Computed values

| Formula | Symmetry | System | Method | Result |
|---|---|---|---|---|
| Nb4S5Se3 | P3m1 | - | rVV10 | bulk modulus B 49 GPa |
| HfTi2AlB | P4/mmm | - | HSE | bulk modulus B 140 GPa |
| VZn₅ | Cmmm | - | PET-OMat-S (machine-learned potential) | GH 45.66 GPa; E_Hill 118.1 GPa; Poisson's ratio νH in the Hill approximation 0.293; polycrystalline longitudinal elastic wave velocity vl 4.622 km s⁻¹; polycrystalline transverse sound velocity 2.501 km s⁻¹; θD from the mean sound velocity 342.1 K |
| LiAuH₂ | R3̄m | [0001] axis strained uniaxially by +1.5% | optB88-vdW | E(ε) − E(0) 0.709 meV per atom; applied uniaxial stress (σ > 0 for tension) 1.440 GPa |
| TaMo₈ | I4/mmm | shear strain of +1.5% between the [001] and [100] directions | MACE-MPA-0 (machine-learned potential) | lowest ω_opt(Γ) (< 0 if imaginary) 125.8 cm⁻¹ |
| Sc₃Co₆Cd₂In | C2/m | - | PBEsol+SOC | density of states within about 0.4 eV of the Fermi energy 1.075 states/eV per atom; maximum site-projected spin moment 0.275 μB; highest atom-resolved orbital moment mL in absolute value 0.025 μB |
| Ti3Zn | Pm-3n | - | r2SCAN+D3(BJ)-ATM | calculated energy gap 0.0 eV |
| RhNiHg₂ | P4/mmm | keeping the RhNiZn₂ lattice | WC | net spin moment 0.0 μB/atom |